| Formula | Symmetry | Functional | Result |
|---|---|---|---|
| orthorhombic La$_2$EuRhPt$_2$Pb$_3$ | Amm2 | r2SCAN | europium 4f occupation number per atom 6.8; occupied Eu 4f band center relative to the Fermi level -0.31 eV; rhodium 4d occupation number per atom 8.4; occupied Rh 4d band center relative to the Fermi level -2.14 eV; platinum 5d occupation number per atom 9.0; occupied Pt 5d band center relative to the Fermi level -3.17 eV |
| Zr6ZnSn2 | P-62m | r2SCAN | zirconium 4d occupation number per atom 3.1; occupied Zr 4d band center relative to the Fermi level -1.22 eV; zinc 3d occupation number per atom 9.9; occupied Zn 3d band center relative to the Fermi level -7.08 eV; tin 5s occupation number per atom 1.3; occupied Sn 5s band center relative to the Fermi level -7.69 eV |